formula & system & method & net spin on all the Al atoms [electrons] & net spin on all the N atoms [electrons] & net spin on all the Os atoms [electrons] \\
\hline
wurtzite aluminium nitride & Os_{Al}, charge -2, spin 3/2, about C3v symmetry & PBEsol on HSE06 geometries & 0.42 & 0.80 & 1.78 \\